First-principles data

compound & space group & case & method & remark & calculated bandgap energy [eV] \\
\hline
orthorhombic intermetallic MnCu5 & #65 & - & HSE06 hybrid DFT & - & 0.00 \\
C28H14Cl2N4 & P-1 & +2.25% biaxial strain in the (001) plane, other dimensions held & CAM-B3LYP & doubtful: the k-mesh, or the interpolation on it, may be too coarse & 1.72 \\
orthorhombic intermetallic Cs2AuBi & #63 & - & SG4 & - & 0.92 \\
orthorhombic ordered Cs0.2Na0.8Cl & #71 & - & HSE06 hybrid DFT & - & 5.86 \\
trigonal hafnium tantalum niobium sulfide Hf2TaNbS8 & #156 & - & HSE06 hybrid DFT & - & 0.00 \\
tetragonal Hf2Ir2CoNiAl2 & #115 & uniaxial strain ε = +2% along [100] & mBEEF & - & 0.00 \\
monoclinic C7H8N4Te & #4 & -2% isotropic strain within the (010) plane & HISS & - & 2.63 \\
hexagonal Zr6GeSb2 & #174 & - & DFT-LDA & - & 0.00 \\